DFT results

Calculations on Ta incorporated on the Co sublattice in CoSn2 (I4/mcm) (site fraction 1/8) with MACE-MPA-0 (machine-learned potential) yield a substitution energy of 0.64 eV.
With PET-OMat-S (machine-learned potential), we obtain for W incorporated on the Cd sublattice in Cu2CdSnTe4 (I-42m) (site fraction 1/4) a substitution energy of 3.10 eV.